Calculated properties

Compound & Space group & Case & Theory & Remark & Result \\
\hline
CoPt$_2$Cu & Pmmm & (110) face, 4.3 Å thick layer & PBEsol & doubtful & near-E$_F$ spin polarization -41.28 % \\
CdCuO2 & P3m1 & Fe substituting for Cu (site 2 of 2), 12.5% Fe & PBEsol & doubtful & near-E$_F$ spin polarization -7.92 %; total spin magnetic moment of the cell 6.968 μB \\
SbVSe$_4$ & P2/m & two-dimensional (2D) nanosheet, 2-layer-thick film & PBE & doubtful & near-E$_F$ spin polarization 41.92 % \\
Mn$_2$Sb & P4/nmm & (100) face, 5.8 Å thick layer & PBEsol & not the ground state; doubtful & near-E$_F$ spin polarization -6.57 % \\
corundum V$_2$O$_3$ & - & (0001) face, 9.5 Å thick layer & r2SCAN+D3(BJ)-ATM & doubtful: the result may owe much to the strain of another method's geometry & near-E$_F$ spin polarization 81.58 %; largest single-site spin moment (m$_{max}$) 1.416 μB \\
Cu$_2$MnSn & Cmcm & (001) face, 8.6 Å thick layer & PBEsol & doubtful & near-E$_F$ spin polarization -15.93 % \\
Heusler TiAlRu$_2$ & Fm$\bar{3}$m & point defect Fe$_{\mathrm{Ru}}$, 1 in every 16 substituted & PBEsol & doubtful & near-E$_F$ spin polarization -13.12 % \\
NiAs-type CrSb & P63/mmc & (10-10) surface, 3.5 Å film & r²SCAN & doubtful: a reported test of magnetic order or of stability may not show what is said of it & near-E$_F$ spin polarization -10.09 % \\
L12 FeNi3 & Pm-3m & (111) surface, 4.0 Å film & LDA & - & near-E$_F$ spin polarization -76.02 %; largest single-site spin moment (m$_{max}$) 3.018 μB \\
Fe$_2$Co$_3$Ni$_3$ & Pmmm & - & PBEsol & - & near-E$_F$ spin polarization -43.96 %; largest single-site spin moment (m$_{max}$) 2.700 μB \\
Ce$_2$O$_2$Te & I4/mmm & - & PBE & - & near-E$_F$ spin polarization 99.78 %; largest single-site spin moment (m$_{max}$) 0.871 μB \\
VSn$_2$PtS$_8$ & P2 & - & PBE+D3(BJ) & - & near-E$_F$ spin polarization 64.58 %; largest single-site spin moment (m$_{max}$) 1.143 μB \\
MoSi$_3$C$_4$ & P$\bar{4}$3m & - & PBEsol & not the ground state & near-E$_F$ spin polarization 6.49 % \\
Fe2Ni & P-3m1 & Co substituting for Ni, 1 in 9 & PBEsol & doubtful & near-E$_F$ spin polarization -36.15 % \\
MnS2 & Fd-3m & Cr substituting for Mn, 25% Cr & LDA & doubtful: the average over energy may be far from the value at the Fermi level itself, and can even change the other way & near-E$_F$ spin polarization 14.72 % \\
FePd & R-3m & (11-20) surface, 9.5 Å film & PBE & doubtful & near-E$_F$ spin polarization -56.70 % \\